crystal, method, "R(Se-C_LG) in the reactant, LG = leaving group [Å]", total Mayer-Wiberg bond order to the leaving ligand, inverse compliance constant of the breaking bond [N/m], net Bader charge on the leaving group in the reactant [e], electronic dissociation energy with fragments kept at their geometries in the reactant [kJ mol⁻¹]
gas-phase reaction SeMe(tBu) → SeMe + tBu, PBE0-D3(BJ), 1.982, 0.93, 215, -0.03, 286
gas-phase reaction SeHPh → SeH + Ph, PBE0-D3(BJ), 1.904, 1.04, 291, -0.15, 338
gas-phase reaction SePhCl → SeCl + Ph, PBE0-D3(BJ), 1.902, 1.01, 292, -0.06, 329